Calculated properties

formula, theory, E − E_start [eV]
"Si: silicon with 2 Cu and 1 H added, and 1 Si removed, in charge state +1, structure 2148b6", PBEsol, -0.45